First-principles data

1. potassium calcium titanium selenide (K2CaTiSe4) (#10): HSE06 hybrid DFT mean bond length between the Ti site and its 6 nearest neighbours 2.627 Å
2. TiSSe (#8): r2SCAN+D3(BJ) mean bond length between the Ti site and its 6 nearest neighbours 2.501 Å